First-principles data

Cu2Sb-type MnAlGe, Si on the Ge site, 1 in 8 by PBEsol+DMFT -> highest long-lived on-site d-electron moment in the paramagnetic (PM) phase 1.883 μB, instantaneous d-shell moment (maximum over sites) 2.531 μB
cubic FeSi2(110) (Fm-3m), 5.7 Å film by PBEsol+DMFT -> highest long-lived on-site d-electron moment in the paramagnetic (PM) phase 0.255 μB, instantaneous d-shell moment (maximum over sites) 1.683 μB, effective mass enhancement 1.302
tetragonal NiAuIn4(101) (P4/mmm), 3.7 Å film by PBEsol+DMFT -> highest long-lived on-site d-electron moment in the paramagnetic (PM) phase 0.090 μB, instantaneous d-shell moment (maximum over sites) 0.959 μB, effective mass enhancement 1.104
cubic Mn23C6 (Fm-3m) by PBEsol+DMFT -> highest long-lived on-site d-electron moment in the paramagnetic (PM) phase 1.227 μB, instantaneous d-shell moment (maximum over sites) 2.361 μB
hexagonal InGaS3 (P61), Mo on the Ga site, 1 in 6 by PBEsol+DMFT -> highest long-lived on-site d-electron moment in the paramagnetic (PM) phase 1.056 μB, instantaneous d-shell moment (maximum over sites) 1.849 μB
trigonal Hf3V2Se9Te (P3m1), Ga on the vanadium site (next to 6 Se), 1 in 6 by PBEsol+DMFT -> highest long-lived on-site d-electron moment in the paramagnetic (PM) phase 1.271 μB, instantaneous d-shell moment (maximum over sites) 2.168 μB
hexagonal Ti2Sn (P63/mmc), Si on the Sn site, 1 in 12 by PBEsol+DMFT -> highest long-lived on-site d-electron moment in the paramagnetic (PM) phase 0.232 μB, instantaneous d-shell moment (maximum over sites) 1.694 μB
trigonal Y3Pt2AuZn3 (P31m), Mn on the Pt site, 1 in 6 by PBEsol+DMFT -> highest long-lived on-site d-electron moment in the paramagnetic (PM) phase 3.238 μB, instantaneous d-shell moment (maximum over sites) 3.422 μB
V2NbMoTe8 (Pmm2) by PBEsol+DMFT -> highest long-lived on-site d-electron moment in the paramagnetic (PM) phase 0.842 μB, instantaneous d-shell moment (maximum over sites) 2.033 μB
orthorhombic Ni3Cu(100) (Imm2), 3.7 Å film by PBEsol+DMFT -> highest long-lived on-site d-electron moment in the paramagnetic (PM) phase 0.690 μB, instantaneous d-shell moment (maximum over sites) 1.030 μB, effective mass enhancement 4.222
monoclinic V5S8 (C2/m), Ga on the S site (site 2 of 3), 1 in 16 by PBEsol+DMFT -> highest long-lived on-site d-electron moment in the paramagnetic (PM) phase 2.471 μB, instantaneous d-shell moment (maximum over sites) 2.772 μB
hexagonal ZrCoC (P-62m) by PBEsol+DMFT -> highest long-lived on-site d-electron moment in the paramagnetic (PM) phase 0.508 μB, instantaneous d-shell moment (maximum over sites) 1.503 μB
ThCr2Si2-type RbCo2Se2 (I4/mmm) by PBEsol+DMFT -> highest long-lived on-site d-electron moment in the paramagnetic (PM) phase 1.687 μB, instantaneous d-shell moment (maximum over sites) 1.952 μB, effective mass enhancement 5.170
triclinic MnGa2S3Te (P1), Zn on the Ga site (site 1 of 2), 1 in 10 by PBEsol+DMFT -> highest long-lived on-site d-electron moment in the paramagnetic (PM) phase 4.760 μB, instantaneous d-shell moment (maximum over sites) 4.786 μB
orthorhombic Ni3O4 (Cmmm), neutral O vacancy defect (5-fold site), 28-atom cell by PBEsol+DMFT -> highest long-lived on-site d-electron moment in the paramagnetic (PM) phase 1.840 μB, instantaneous d-shell moment (maximum over sites) 1.888 μB
tetragonal BaCo2P4 (I4/mmm) by PBEsol+DMFT -> highest long-lived on-site d-electron moment in the paramagnetic (PM) phase 0.200 μB, instantaneous d-shell moment (maximum over sites) 1.365 μB, effective mass enhancement 1.295
orthorhombic Ni5Si(010) (Cmmm), 10.2 Å film by PBEsol+DMFT -> highest long-lived on-site d-electron moment in the paramagnetic (PM) phase 0.245 μB, instantaneous d-shell moment (maximum over sites) 1.008 μB, effective mass enhancement 1.830
tetragonal HfNi4P2 (P42/mnm) by PBEsol+DMFT -> highest long-lived on-site d-electron moment in the paramagnetic (PM) phase 0.074 μB, instantaneous d-shell moment (maximum over sites) 0.993 μB
CrCo3 (P4/mmm) by PBEsol+DMFT -> highest long-lived on-site d-electron moment in the paramagnetic (PM) phase 0.731 μB, instantaneous d-shell moment (maximum over sites) 2.094 μB
YCu2O4 (C2/c) by PBEsol+DMFT -> highest long-lived on-site d-electron moment in the paramagnetic (PM) phase 0.326 μB, instantaneous d-shell moment (maximum over sites) 0.864 μB
cubic Hf4Ir3RhCo4Ga4 (P-43m) by PBEsol+DMFT -> highest long-lived on-site d-electron moment in the paramagnetic (PM) phase 0.710 μB, instantaneous d-shell moment (maximum over sites) 1.509 μB, effective mass enhancement 2.067
VPd (Pnma) by PBEsol+DMFT -> highest long-lived on-site d-electron moment in the paramagnetic (PM) phase 1.096 μB, instantaneous d-shell moment (maximum over sites) 2.209 μB, effective mass enhancement 1.996
HMnCl3 (P-1), neutral Cl vacancy (site 2 of 3), 30-atom cell by PBEsol+DMFT (remark: not the ground state) -> highest long-lived on-site d-electron moment in the paramagnetic (PM) phase 4.872 μB, instantaneous d-shell moment (maximum over sites) 4.885 μB
FePdNi2N (P4/mmm) by PBEsol+DMFT -> highest long-lived on-site d-electron moment in the paramagnetic (PM) phase 2.544 μB, instantaneous d-shell moment (maximum over sites) 2.773 μB
monoclinic Ca2CoC2N2 (C2/c), Mn on the Co site, 1 in 4 by PBEsol+DMFT -> highest long-lived on-site d-electron moment in the paramagnetic (PM) phase 0.183 μB, instantaneous d-shell moment (maximum over sites) 1.809 μB
rhombohedral LaNiO3 by PBEsol+DMFT -> highest long-lived on-site d-electron moment in the paramagnetic (PM) phase 0.575 μB, instantaneous d-shell moment (maximum over sites) 1.355 μB
cubic Mo3As (Pm-3n) by PBEsol+DMFT -> highest long-lived on-site d-electron moment in the paramagnetic (PM) phase 0.063 μB, instantaneous d-shell moment (maximum over sites) 1.755 μB, effective mass enhancement 1.106
cubic PtNiAl2 (Fm-3m) by PBEsol+DMFT -> highest long-lived on-site d-electron moment in the paramagnetic (PM) phase 0.067 μB, instantaneous d-shell moment (maximum over sites) 0.931 μB, effective mass enhancement 1.139
orthorhombic CrSbS3(001) (Pnma), 12.5 Å film by PBEsol+DMFT -> highest long-lived on-site d-electron moment in the paramagnetic (PM) phase 3.131 μB, instantaneous d-shell moment (maximum over sites) 3.339 μB
MgLa2NbO6 (R-3), (11-20) surface, 8.6 Å film by PBEsol+DMFT -> highest long-lived on-site d-electron moment in the paramagnetic (PM) phase 0.540 μB, instantaneous d-shell moment (maximum over sites) 1.430 μB, effective mass enhancement 1.645
YMn6Ge6 (P6/mmm), (10-11) surface, 3.9 Å film by PBEsol+DMFT -> highest long-lived on-site d-electron moment in the paramagnetic (PM) phase 3.717 μB, instantaneous d-shell moment (maximum over sites) 3.836 μB
monoclinic Ti2ZrMoSeS7 (Cm) by PBEsol+DMFT -> highest long-lived on-site d-electron moment in the paramagnetic (PM) phase 1.099 μB, instantaneous d-shell moment (maximum over sites) 2.030 μB